Computed values

- CsRb3Zn2O4 (Cm), species: O2: r2SCAN energy given off on taking up O2 1.70 eV per molecule, mass that the first step takes up as O2 1.4 %